Computed values

Q: What does r²SCAN give for tetragonal Ag2AlS4Tl [I-4]?
A: The electron band mass is 0.17 m0.

Task: estimate the PBEsol result for a neutral Ga-on-In antisite (site 1 of 2) in monoclinic ordered In0.25Ga0.125Al0.625N [Cm] (32-atom host supercell, chemical potentials taken from the elemental phases).
Answer: ΔEf -1.46 eV

Q: What does TM give for the neutral In vacancy (6-fold site) in rhombohedral In4MgSe8Sn [R3m] (28-atom host supercell, chemical potentials taken from the elemental phases) (remark: doubtful: it includes the strain energy of another functional's geometry)?
A: The ΔEf is 1.41 eV.

Q: What does LDA give for a two-dimensional (2D) nanosheet of monoclinic Br6SnZr [C2/m] (thickness of 2 layers) (remark: doubtful)?
A: The electron band mass is 0.59 m0.